Relaxed structures from a DFT study of P substituting for Al at the coincidence interface of Al-terminated θ-CuAl2(001) with N-terminated WC-type TaN(0001)

They can include metastable forms and reference structures, such as a clean host or a free molecule. Learned potentials proposed many of the starting structures, and made any amorphous part.

A slab (Al69Cu35N60PTa45), relaxed in r2SCAN with the first 48 atoms held:
210
Lattice="6.0007 6.0007 0 -12.0015 6.0007 0 0 0 35.67" pbc="T T F"
Ta 0.441 1.294 13.439
Ta 2.414 3.296 13.401
Ta -6.003 5.741 13.444
Ta -8.792 6.501 13.379
Ta -3.972 7.672 13.428
Ta -4.737 10.483 13.443
Ta -2.379 2.1 13.466
Ta -5.167 2.895 13.484
Ta -0.363 4.107 13.478
Ta -3.17 4.881 13.535
Ta 4.445 5.267 13.467
Ta 1.62 6.073 13.479
Ta -1.151 6.881 13.515
Ta -6.811 8.509 13.485
Ta -2.006 9.705 13.464
N 0.851 2.896 14.829
N -1.916 3.66 14.823
N -4.884 4.519 14.79
N -7.643 5.353 14.808
N 0.045 5.705 14.819
N -10.351 6.089 14.806
N -2.757 6.54 14.824
N -5.588 7.357 14.766
N 2.057 7.645 14.844
N -8.462 8.091 14.787
N -3.585 9.213 14.848
N -1.157 0.886 14.882
N 2.834 4.846 14.869
N -6.291 10.122 14.871
N -0.752 8.518 15.038
Al -6.489 4.3 15.822
Al -5.239 8.851 15.843
Al -0.708 2.571 15.868
Al 3.184 6.413 15.864
Al -8.789 6.513 15.942
Al -2.411 8.03 15.896
Al -5.866 11.696 15.854
Al 2.431 3.262 15.98
Cu -4.394 6.072 15.993
Al 0.871 7.958 16.275
Cu -2.256 4.601 16.615
Al 0.235 5.35 16.665
Al -6.303 6.619 17.544
Al -4.516 4.263 17.617
Cu -1.063 0.654 17.703
Cu -2.762 2.56 17.84
Cu -3.429 9.233 17.809
Cu -8.434 8.206 17.868
N -1.25 0.968 6.515
N 0.751 2.969 6.51
N -2.046 3.766 6.535
N -4.841 4.563 6.535
N 2.753 4.971 6.513
N -7.643 5.362 6.508
N -0.045 5.766 6.534
N -10.449 6.167 6.499
N -2.842 6.562 6.536
N -5.645 7.365 6.513
N 1.956 7.767 6.534
N -8.447 8.169 6.498
N -0.841 8.561 6.533
N -3.644 9.365 6.512
N -6.45 10.17 6.506
Ta 0.403 1.315 7.564
Ta -2.394 2.114 7.592
Ta -5.192 2.912 7.6
Ta 2.405 3.317 7.561
Ta -0.393 4.114 7.59
Ta -3.191 4.912 7.605
Ta 4.405 5.317 7.573
Ta -5.993 5.714 7.578
Ta 1.607 6.115 7.591
Ta -8.796 6.516 7.553
Ta -1.191 6.912 7.603
Ta -3.994 7.715 7.579
Ta -6.795 8.516 7.566
Ta -1.992 9.714 7.578
Ta -4.796 10.515 7.564
N -1.177 0.893 9.141
N 0.822 2.896 9.135
N 2.827 4.899 9.14
N -7.568 5.285 9.136
N -10.377 6.09 9.124
N -5.571 7.291 9.14
N -8.372 8.095 9.125
N -3.567 9.287 9.14
N -6.373 10.092 9.134
N -1.975 3.694 9.162
N -4.768 4.488 9.163
N 0.028 5.695 9.161
N -2.765 6.486 9.165
N 2.027 7.694 9.161
N -0.768 8.487 9.162
Ta 0.423 1.292 10.542
Ta 2.426 3.294 10.535
Ta -8.775 6.49 10.525
Ta -6.774 8.494 10.546
Ta -4.773 10.489 10.542
Ta -2.374 2.093 10.571
Ta -5.172 2.892 10.581
Ta -0.375 4.093 10.568
Ta -3.172 4.889 10.588
Ta 4.429 5.293 10.554
Ta -5.971 5.692 10.555
Ta 1.628 6.094 10.569
Ta -1.17 6.891 10.585
Ta -3.97 7.686 10.554
Ta -1.968 9.687 10.557
N -1.175 0.89 11.993
N 0.82 2.891 11.978
N -1.981 3.698 12.025
N -4.779 4.498 12.026
N 2.835 4.899 11.992
N -7.58 5.293 11.98
N 0.025 5.701 12.019
N -10.387 6.095 11.968
N -2.763 6.479 12.026
N -5.59 7.309 11.982
N 2.022 7.7 12.018
N -8.379 8.103 11.964
N -0.774 8.499 12.023
N -3.571 9.29 11.986
N -6.373 10.095 11.997
Cu -10.683 7.277 17.731
Cu 2.15 6.405 18.081
Cu -0.39 3.391 18.169
Cu -6.933 3.86 18.219
Cu -3.785 6.675 18.245
Cu -6.07 9.101 18.188
Al -8.786 5.526 18.517
Al 3.867 4.614 18.9
Al -2.345 4.729 19.231
Al -1.695 7.649 19.231
Al -5.494 11.42 19.325
Al 0.28 5.647 19.516
Al 1.725 2.95 19.61
Al -4.425 2.533 19.707
Al -1.493 1.497 19.805
Al -5.57 5.431 19.81
Al -7.309 7.444 19.906
Al -4.383 8.565 19.917
Cu -0.541 3.58 20.64
Cu 2.418 6.35 20.579
Cu -9.595 6.614 20.562
Cu -6.535 3.352 20.687
Cu -3.499 6.392 20.73
Cu -6.493 9.552 20.707
Al -7.615 5.43 21.784
Al 4.486 5.513 21.782
Al 0.424 1.475 21.866
Al -2.664 2.58 21.912
Al -1.516 5.515 21.935
Al -2.558 8.478 21.929
Al -4.465 10.45 21.907
Al -4.513 4.386 22.029
Al 1.458 4.447 21.955
Al -5.636 7.35 22.035
Al 0.387 7.395 21.951
Al -8.641 8.542 22.014
Cu -6.554 3.462 23.142
Cu -0.56 3.487 23.07
Cu 2.406 6.472 23.076
Cu -3.551 6.446 23.153
Cu -9.606 6.452 23.154
Cu -6.552 9.462 23.212
Al -5.788 11.631 24.023
Al -1.65 1.584 24.091
Al -8.571 4.43 24.139
Al 3.338 4.421 24.062
Al 0.348 5.478 24.207
Al -4.559 2.487 24.291
Al -2.573 4.449 24.328
Al -7.561 7.338 24.252
Al -1.588 7.457 24.286
Al -4.519 8.493 24.252
Al 1.463 2.462 24.356
Al -5.554 5.462 24.382
Cu -6.588 3.379 25.627
Cu -0.537 3.414 25.621
Cu -3.587 6.508 25.645
Al 2.511 6.392 25.773
Al -6.673 9.726 25.883
Al -10.005 5.886 26.027
Cu -2.881 2.767 26.159
Cu -5.88 7.365 26.177
Al -0.683 0.756 26.307
Cu 2.659 4.074 26.395
Al -3.039 9.188 26.41
Al -7.389 5.474 26.617
Cu -8.345 7.799 26.636
Cu 0.339 5.483 26.653
Cu 1.256 2.107 26.818
Cu -1.481 7.292 26.771
Al -4.719 4.45 26.979
Cu 1.019 7.878 27.122
Al -2.139 4.965 27.212
Al -4.085 7.357 28.01
Al -4.844 10.149 28.158
Al -2.339 1.675 28.34
Al -0.115 3.548 28.313
Al 4.515 4.926 28.254
Al -0.87 9.134 28.297
Al -6.724 8.145 28.537
Al 1.947 5.598 28.581
Al -8.96 6.231 28.728
Al 0.383 0.847 28.815
Al 2.629 2.937 28.773
Al -0.517 6.447 28.928
P -3.803 5.33 29.149
Al -6.22 5.549 29.147

A slab (Al69Cu35N60PTa45), relaxed in r2SCAN with the first 48 atoms held:
210
Lattice="6.0007 6.0007 0 -12.0015 6.0007 0 0 0 35.67" pbc="T T F"
Ta 0.441 1.294 13.439
Ta 2.414 3.296 13.401
Ta -6.003 5.741 13.444
Ta -8.792 6.501 13.379
Ta -3.972 7.672 13.428
Ta -4.737 10.483 13.443
Ta -2.379 2.1 13.466
Ta -5.167 2.895 13.484
Ta -0.363 4.107 13.478
Ta -3.17 4.881 13.535
Ta 4.445 5.267 13.467
Ta 1.62 6.073 13.479
Ta -1.151 6.881 13.515
Ta -6.811 8.509 13.485
Ta -2.006 9.705 13.464
N 0.851 2.896 14.829
N -1.916 3.66 14.823
N -4.884 4.519 14.79
N -7.643 5.353 14.808
N 0.045 5.705 14.819
N -10.351 6.089 14.806
N -2.757 6.54 14.824
N -5.588 7.357 14.766
N 2.057 7.645 14.844
N -8.462 8.091 14.787
N -3.585 9.213 14.848
N -1.157 0.886 14.882
N 2.834 4.846 14.869
N -6.291 10.122 14.871
N -0.752 8.518 15.038
Al -6.489 4.3 15.822
Al -5.239 8.851 15.843
Al -0.708 2.571 15.868
Al 3.184 6.413 15.864
Al -8.789 6.513 15.942
Al -2.411 8.03 15.896
Al -5.866 11.696 15.854
Al 2.431 3.262 15.98
Cu -4.394 6.072 15.993
Al 0.871 7.958 16.275
Cu -2.256 4.601 16.615
Al 0.235 5.35 16.665
Al -6.303 6.619 17.544
Al -4.516 4.263 17.617
Cu -1.063 0.654 17.703
Cu -2.762 2.56 17.84
Cu -3.429 9.233 17.809
Cu -8.434 8.206 17.868
N -1.25 0.968 6.515
N 0.751 2.969 6.51
N -2.046 3.766 6.535
N -4.841 4.563 6.535
N 2.753 4.971 6.513
N -7.643 5.363 6.508
N -0.045 5.766 6.534
N -10.449 6.167 6.499
N -2.842 6.563 6.536
N -5.645 7.365 6.512
N 1.955 7.767 6.533
N -8.447 8.169 6.498
N -0.841 8.562 6.533
N -3.644 9.365 6.512
N -6.45 10.17 6.506
Ta 0.403 1.316 7.564
Ta -2.394 2.114 7.592
Ta -5.192 2.912 7.6
Ta 2.405 3.318 7.561
Ta -0.393 4.114 7.589
Ta -3.191 4.912 7.605
Ta 4.405 5.317 7.573
Ta -5.994 5.714 7.578
Ta 1.607 6.115 7.591
Ta -8.796 6.516 7.553
Ta -1.191 6.912 7.603
Ta -3.994 7.715 7.579
Ta -6.795 8.516 7.566
Ta -1.992 9.714 7.578
Ta -4.796 10.516 7.564
N -1.177 0.893 9.141
N 0.822 2.896 9.135
N 2.827 4.899 9.14
N -7.568 5.285 9.136
N -10.377 6.09 9.124
N -5.571 7.291 9.14
N -8.372 8.095 9.124
N -3.567 9.287 9.14
N -6.373 10.092 9.134
N -1.975 3.694 9.162
N -4.768 4.488 9.163
N 0.027 5.695 9.161
N -2.766 6.486 9.165
N 2.027 7.694 9.161
N -0.768 8.487 9.162
Ta 0.423 1.292 10.541
Ta 2.426 3.295 10.534
Ta -8.775 6.491 10.525
Ta -6.774 8.494 10.546
Ta -4.773 10.489 10.542
Ta -2.374 2.093 10.571
Ta -5.172 2.892 10.581
Ta -0.375 4.094 10.568
Ta -3.172 4.889 10.588
Ta 4.429 5.293 10.554
Ta -5.972 5.692 10.555
Ta 1.628 6.094 10.569
Ta -1.17 6.891 10.585
Ta -3.97 7.686 10.554
Ta -1.968 9.687 10.557
N -1.175 0.891 11.993
N 0.82 2.891 11.978
N -1.981 3.698 12.025
N -4.779 4.498 12.027
N 2.835 4.899 11.992
N -7.58 5.293 11.98
N 0.025 5.701 12.019
N -10.387 6.095 11.968
N -2.763 6.479 12.026
N -5.591 7.309 11.982
N 2.022 7.7 12.018
N -8.379 8.103 11.964
N -0.774 8.499 12.023
N -3.571 9.29 11.986
N -6.373 10.095 11.997
Cu -10.689 7.283 17.71
Cu 2.152 6.4 18.08
Cu -0.379 3.381 18.172
Cu -6.947 3.875 18.197
Cu -3.782 6.677 18.229
Cu -6.07 9.107 18.204
Al -8.804 5.532 18.523
Al 3.865 4.608 18.899
Al -2.329 4.728 19.221
Al -1.679 7.629 19.19
Al -5.507 11.446 19.368
Al 0.291 5.643 19.531
Al 1.742 2.914 19.634
Al -4.398 2.51 19.707
Al -1.49 1.49 19.806
Al -5.572 5.438 19.802
Al -7.315 7.434 19.917
Al -4.37 8.56 19.914
Cu -6.54 3.339 20.623
Cu -0.526 3.566 20.647
Cu 2.446 6.316 20.577
Cu -9.571 6.593 20.604
Cu -3.491 6.382 20.706
Cu -6.476 9.53 20.735
Al 0.427 1.451 21.845
Al -7.597 5.431 21.842
Al 4.492 5.478 21.804
Al -2.658 2.534 21.93
Al -1.495 5.511 21.912
Al 0.413 7.375 21.919
Al -2.557 8.442 21.91
Al -4.442 10.445 21.916
Al -4.508 4.349 21.981
Al 1.49 4.442 21.975
Al -5.598 7.343 22.047
Al -8.602 8.545 22.052
Cu -6.584 3.44 23.043
Cu -0.571 3.487 23.06
Cu -3.53 6.382 23.13
Cu 2.435 6.44 23.095
Cu -9.576 6.438 23.183
Cu -6.489 9.428 23.244
Al -5.759 11.616 24.025
Al -1.636 1.549 24.128
Al 1.473 2.558 24.228
Al -8.627 4.321 24.227
Al 3.444 4.444 24.177
Al -1.569 7.397 24.241
Al -4.585 2.431 24.307
Al -2.627 4.326 24.301
Al -5.575 5.395 24.298
Al 0.396 5.492 24.267
Al -7.51 7.341 24.309
Al -4.467 8.379 24.34
Cu -6.616 3.398 25.485
Cu -0.484 3.422 25.516
Cu -3.55 6.369 25.603
Al -9.823 6.345 25.755
Al 2.571 6.427 25.871
Al -6.43 9.598 25.884
Cu 0.017 7.135 26.139
Cu -5.799 7.089 26.248
Al -0.469 0.824 26.317
Cu -2.574 2.66 26.383
Cu 3.267 4.208 26.612
Al -7.571 5.283 26.611
Al -2.782 8.586 26.583
Al -4.515 4.253 26.698
Al -1.698 5.292 26.735
Cu 1.463 2.475 26.773
Cu 0.872 4.961 26.832
Cu -8.075 7.797 26.775
Al -4.368 10.439 27.726
Cu 1.725 7.82 27.924
Al -0.503 9.019 28.02
Al -3.743 6.614 28.139
Al -0.484 3.402 28.203
Al -6.978 10.856 28.36
Al -6.195 8.279 28.496
Al -1.938 1.306 28.552
Al 0.82 0.947 28.697
Al -0.138 6.464 28.678
Al 2.303 5.373 28.805
Al -6.024 5.534 28.822
Al -9.044 8.888 28.845
Al -8.53 6.303 28.94
P -2.018 5.208 29.196
